Formula	Space group	Case	Theory	Calculated band gap [eV]	measured
ordered Mg0.5Zn0.5O	R-3m, no. 166	(0001) in-plane biaxial strain of +2%, no out-of-plane cell relaxation	PBE+D3(BJ)	2.38	Mg0.5Zn0.5O (alloy): band gap = 4.5 eV (film)
ordered AlSe0.5S0.5	-	two-dimensional structure	HSE06@PBE	2.93	-